When Sr3Bi2Br2 (P4/nmm) is calculated with r2SCAN+rVV10, the magnetic moment is 0.00 μB/atom.
We ran r2SCAN+rVV10 on Pb2Sn2O7 (Fd-3m) and found that its magnetic moment is 0.00 μB/atom.